DFT results

U$_2$N$_3$ (P$\bar{3}$m1), (0001) facet, t$_{film}$ = 11.3 Å
functional: DFT-LDA
E$_{vac}$ − E$_F$: 4.2 eV

SnCdP$_2$ chalcopyrite, Ca substituting for Cd (Ca$_\text{Cd}$), 1/8 substitution
functional: HSE06 hybrid DFT
computed width of the largest electronic gap close to E$_F$: 1.237 eV
computed E$_{LUMO}$ − E$_{HOMO}$: 1.237 eV
observed: undoped SnCdP2 (I-42d): band gap = 1.2 eV